weberite-type La3TaO7 [Cmcm] was studied in r²SCAN, where its cohesive energy including spin-orbit coupling equals 7.19 eV/atom.
Within r²SCAN+rVV10, RbTaOCl4 [C2, monoclinic] is found to have a cohesive energy including spin-orbit coupling of 4.57 eV/atom.
WSF4 [Pca21, orthorhombic] was studied in r²SCAN+rVV10, where its cohesive energy including spin-orbit coupling equals 4.79 eV/atom.
skutterudite iridium triphosphide was studied in r²SCAN, where its cohesive energy including spin-orbit coupling equals 4.88 eV/atom.
Within r²SCAN, the zinc tungsten nitride Zn3WN4 [Pmn21, orthorhombic] is found to have a cohesive energy including spin-orbit coupling of 4.31 eV/atom.
Ca2Hf7O16 [R-3] was studied in r²SCAN, where its cohesive energy including spin-orbit coupling equals 7.41 eV/atom.
alumotantite (aluminium tantalate) was studied in r²SCAN, where its cohesive energy including spin-orbit coupling equals 6.95 eV/atom.
HfS3 [P21/m] was studied in r²SCAN+rVV10, where its cohesive energy including spin-orbit coupling equals 5.27 eV/atom.
Within r²SCAN, M-type lutetium orthotantalate is found to have a cohesive energy including spin-orbit coupling of 7.36 eV/atom.
tantalum(IV) oxide (TaO2) [P21/c, monoclinic] was studied in r²SCAN, where its cohesive energy including spin-orbit coupling equals 7.24 eV/atom.
lanthanum(III) tungstate (La2W3O12) [C2/c, monoclinic] was studied in r²SCAN, where its cohesive energy including spin-orbit coupling equals 6.66 eV/atom.
the magnesium tantalum oxide Mg3Ta6O11 [P-3m1, trigonal] was studied in r²SCAN, where its cohesive energy including spin-orbit coupling equals 6.75 eV/atom.